- Sn4Rh2EuCa (space group Amm2, orthorhombic): r2SCAN quadrupole coupling size (Eu) 239 MHz, highest NQR line (Eu) 64.4 MHz
- ordered FeRh2In0.5Al0.5 (space group P4/mmm, tetragonal): r2SCAN reflectance (450 nm) 58 %, reflectance (550 nm) 56 %, reflectance (633 nm) 56 %, reflectance (650 nm) 55 %
- RbSm2CuS4 (space group Cmcm): HSE06 (remark: 4f levels left out) calculated least direct gap 1.97 eV
- La2Pt7Al12 (space group P-6): r2SCAN volume 17.2 Å³ per atom
- PuNaO3 (space group Pnma, orthorhombic): r2SCAN sizes of spin moments (with spin-orbit coupling, Pu) 2.56 μB, net spin moment (with spin-orbit coupling) 2.84 μB per formula unit
- InAgMgY (space group F-43m, cubic): r2SCAN electrons per atom (filled shells, Y 4d) 2.5, band centre from the Fermi level (filled shells, Y 4d) -2.23 eV, electrons per atom (filled shells, Ag 4d) 9.8, band centre from the Fermi level (filled shells, Ag 4d) -5.22 eV, electrons per atom (filled shells, In 5s) 1.3, band centre from the Fermi level (filled shells, In 5s) -6.04 eV
- TaPtSi (space group Pnma): r2SCAN states at the Fermi level 0.48 per eV per atom
- Bi2AlCs3 (space group Ibam, orthorhombic): r2SCAN+rVV10 field gradient Vzz (Al) -0.09 ×10²¹ V/m², field gradient's asymmetry (Al) 0.95, quadrupole coupling size (Al) 0.318 MHz, highest NQR line (Al) 0.085 MHz, field gradient Vzz (Bi) -44.9 ×10²¹ V/m², field gradient's asymmetry (Bi) 0.22
- Mo6V2Ti (space group C2/m, monoclinic): r2SCAN field gradient Vzz (Ti) 0.47 ×10²¹ V/m², field gradient's asymmetry (Ti) 0.46, quadrupole coupling size (Ti) 2.82 MHz, highest NQR line (Ti) 0.591 MHz, field gradient Vzz (V) 0.61 ×10²¹ V/m², field gradient's asymmetry (V) 0.87
- CaCr2O(PO4)2 (space group Pnma): r2SCAN+U electrons per atom (filled shells, Cr 3d) 4.0, band centre from the valence band top (filled shells, Cr 3d) -2.79 eV, electrons per atom (filled shells, P 3p) 1.0, band centre from the valence band top (filled shells, P 3p) -6.78 eV, electrons per atom (filled shells, O 2p) 5.1, band centre from the valence band top (filled shells, O 2p) -4.40 eV
- UCs2S2Cl4 (space group C2/m, monoclinic): r2SCAN+SOC valence spin splitting 0.00 meV, valence spin splitting coefficient α 0.00 eV Å, conduction spin splitting 0.00 meV, conduction spin splitting coefficient α 0.00 eV Å
- Mn2CrNb3 (space group P4/mmm, tetragonal): r2SCAN interband ε2 (3 eV) 28, interband ε2 (5 eV) 18
- C11H12N2O4S (space group P-1): r2SCAN+rVV10 mean electron mass 2.40 electron masses
- PuFeF6 (space group P-1, triclinic): r2SCAN+U nearest neighbours (Fe–F) 1.92 Å, nearest neighbours (Pu–F) 2.27 Å
- TiPH (space group P-6m2, hexagonal): r2SCAN interband ε2 (3 eV) 10, interband ε2 (5 eV) 13
- westerveldite (iron arsenide): r2SCAN net moment 0.00 μB per atom